First-principles data

1. TaN [P-62m], ε-phase structure, in tension along [0001], other stresses relaxed: DFT-r2SCAN dilatation at 1% applied strain in tension 0.6 %, dilatation at 2.5% applied strain in tension 1.4 %, dilatation at 5% applied strain in tension 2.9 %, dilatation at 7.5% applied strain in tension 4.3 %, dilatation at 10% applied strain in tension 5.6 %, dilatation at 12.5% applied strain in tension 7.1 %
2. gaseous Ge(vinyl)4, name: tetravinylgermane: G0W0@ωB97X-D3(BJ)//ωB97X-D3(BJ) (remark: not checked against measurements) ionisation energy of occupied level 12, counted from the highest, degenerate levels grouped 23.9 eV, ionisation energy of occupied level 13, counted from the highest, degenerate levels grouped 24.4 eV